Within r2SCAN, A15 Ta3Sn is found to have an a-axis lattice constant of 5.293 Å. Experimentally, Ta3Sn (Pm-3n) has a = 5.28 Å (A15). TiI4 on partially silylated alpha-cristobalite SiO2(101) with 2.4 OSiMe3 and 2.4 OH per nm² (molecular adsorbate, areal density 0.61 nm⁻²) was studied in rev-vdW-DF2//r²SCAN+rVV10 (remark: not checked against measurements; distant slab atoms move, so it may depend on the cell's size; one of several forms of this termination), where its adsorption energy E_ads (negative = exothermic) equals -0.46 eV. Within rev-vdW-DF2, (CH3)3CN* dissociation to CH3C(CH2)(CH3)N* + H* on Cl/Mo(110) with 7.1 Cl atoms/nm² (slab cell with a surface area of 1.12 nm²) (remark: this method missed its lab check on clean surfaces' barriers; the layer rearranges into a higher form than its reference, and a lower one may exist) is found to have a reaction barrier measured from the adsorbed reactant of 0.99 eV, a reverse reaction barrier with respect to separately adsorbed products of 0.46 eV and a change in apparent activation energy relative to the clean surface, both measured from the gas phase of 1.38 eV. Within DD-PBE0 + transition-state theory with r²SCAN prefactors, H interstitial in amorphous Ga-Zn-O (Ga:Zn = 2:1) (168-atom supercell, sample 1) (remark: a learned potential made the glass; the activation energy is too high, to judge by measurements) is found to have a lg(D / cm² s⁻¹) at 100 °C for q = +1 of -18.2, a lg(D / cm² s⁻¹) at 200 °C for q = +1 of -14.4, a lg(D / cm² s⁻¹) at 300 °C for q = +1 of -12.0 and a lg(D / cm² s⁻¹) at 400 °C for q = +1 of -10.3. Within HSE06 on r²SCAN geometries, a Ga atom (bonded to 4 O at 1.82 to 1.87 Å) (the higher in coupling of 2 such) in a-InGaZnO (In:Ga:Zn = 2:2:1) (quenched sample no. 8, free of defects) (remark: such values missed their lab check; a learned potential made the glass) is found to have a C_Q(⁷¹Ga) of 20.2 MHz. substrate-free 1L-GaSe with one adsorbed H atom was studied in HSE06 (remark: the same atoms are lower as another defect; not checked against measurements), where its binding energy of the free neutral atom to the sheet (positive if bound) equals 0.28 eV. A random atom in InGaZnO4 (amorphous) (without defects) was studied in LAK ΔSCF on r²SCAN geometries (remark: not checked against measurements; a learned potential made the glass), where its mean shift in Ga 2p core-electron binding energy (ΔCEBE) across 16 sites, measured from the gallium average in the defect-free film equals 0.06 eV, its Ga 2p core-level shift (CLS) from the mean Ga 2p BE of the defect-free film, minimum across 16 sites equals -0.28 eV, its Eb(Ga 2p, highest of 16 sites) − Eb(Ga 2p, defect-free film mean) equals 0.64 eV, its Ga 2p XPS BE shift variability between sites (1 SD, n = 16) equals 0.26 eV, its mean Ga 2p core-level binding-energy shift over the 8 sites bonded to 4 O (relative to the Ga mean in the defect-free film) equals 0.06 eV and its mean Ga 2p core-level binding-energy shift over the 7 sites bonded to 5 O (relative to the Ga mean in the defect-free film) equals 0.04 eV. An O atom (bonded to 3 In; 2.89 Å from the defect) at an O vacancy holding one H (charge +1; as H on metal; the missing O was bonded to 3 In; nearest metals In at 2.2 Å, In at 2.2 Å, In at 2.3 Å, In at 3.8 Å and In at 3.8 Å) in amorphous In2O3 was studied in r2SCAN (remark: such values missed their lab check; a learned potential made the glass), where its oxygen-17 quadrupolar coupling C_Q equals 5.62 MHz and its EFG asymmetry parameter η equals 0.29. The etch step (*Si)(*SiH)2SiF + H2O(g) → (*Si)(*SiH)SiF(OH) + *SiH2 (H2O breaking the Si-Si chain bond) on (110) surface of silicon with every outermost atom terminated by a single hydrogen atom (A_cell = 1.25 nm²) was studied in HSE06-D3(BJ)//r²SCAN+rVV10 (remark: not checked against measurements), where its energy change on adsorption of the intact reactant (negative if bound) equals -0.20 eV and its ΔE_rxn from isolated reactants to product equals 0.10 eV. the reaction Si2H6* + F* → SiH3SiH2* + HF* on Si-terminated TaSi2(10-12) was studied in RPBE//rev-vdW-DF2 (remark: an adsorbate has partly split; a lower path, on which other bonds change too, may exist; a much lower path may exist), where its energy barrier measured from the isolated adsorbed reactants equals 2.23 eV. The band of the antisymmetric C-H stretch of CH3 bonded to O (5 modes per cell) at the reacting site after the step N-H* + Hf(OMe)4 → N-Hf(OMe)3* + MeOH on β-phase Si3N4 (0001) surface with areal densities of 6.0 NH2/nm² and 6.0 NH/nm² (1.5 nm² per periodic cell) was studied in rev-vdW-DF2 (remark: the product may have lower forms), where its mean bond length ⟨r⟩ of the stretching bonds equals 1.109 Å. Within RPBE//rev-vdW-DF2, CH2CNC adsorbed on Ru(0001) with an O precoverage of 9.8 nm⁻² (slab cell with a surface area of 1.02 nm²) (remark: the same calculation in rev-vdW-DF2 missed its lab check on clean surfaces) is found to have a formation energy w.r.t. CH4(g) + NH3(g) + H2(g) of 6.92 eV and a change in adsorbate binding energy from the clean surface (positive = weakened, negative = strengthened) of 1.74 eV. Within scalar-relativistic r²SCAN, a pair of neutral Ne and Ge atoms in vacuum (different orbitals for different spins, lowest state found) is found to have a ⟨S²⟩ value at R = 0.45 Å of 2.01, a ⟨S²⟩ value at R = 0.5 Å of 2.01, a ⟨S²⟩ value at R = 0.6 Å of 0.00, a ⟨S²⟩ value at R = 0.7 Å of 2.08, a ⟨S²⟩ value at R = 0.8 Å of 2.01 and a ⟨S²⟩ value at R = 0.9 Å of 2.01. Within HSE06 on r²SCAN geometries, an extra Al atom in silicon-rich hydrogenated amorphous silicon nitride (SiN:H) with 13% H (charge +1, Fermi level at mid-gap, mean over cells' lowest sites) (remark: not checked against measurements; the glass is a bond-switching model) is found to have a solution energy relative to a free Al atom of -3.06 eV. a free-standing HfO2 slab (parent phase: tetragonal P42/nmc, orientation: (110), cation layers: 2) (clean slab with symmetry constraints, indexed to a 3.6 × 3.6 × 5.2 Å bulk cell) was studied in one-shot HSE06 on r²SCAN+rVV10 orbitals and geometries (remark: not checked against measurements; keeps its phase only while its symmetry is held; the k-mesh can miss a band edge), where its average ionization potential of the two surfaces equals 6.89 eV, its electron affinity referenced to the mean vacuum level of the two surfaces equals 3.62 eV and its calculated bandgap energy (counting any surface states) equals 3.27 eV. Within PBE0-D3(BJ)/SMD//B3LYP-D4, the aq. reaction producing Ge(OH)4 + SnH4 from H2O + Ge(OH)3(SnH3) (1 M in pure H2O, no dissociation, no explicit solvent waters) (remark: checked against only a few measurements) is found to have a reaction Gibbs energy ΔrG at 25 °C of 12.8 kJ/mol.